compound & case & method & average Y–O_alc distance [Å] & average Y–O(carboxyl) bond length [Å] & average yttrium–water bond length [Å] & total number of HBs donated to the outer solvating waters & number of H-bonds accepted from outer-shell waters \\
\hline
aqueous species Y(C$_6$H$_4$O$_7$)(H$_2$O)$_5$⁻ & dodecahedral, singlet, ligand bound by 1 alcohol O and 2 carboxyl O; ligand, in any protonation state: citrate & B3LYP-D4/C-PCM with 12 explicit outer waters & 2.242 & 2.369 & 2.437 & 6 & 9 \\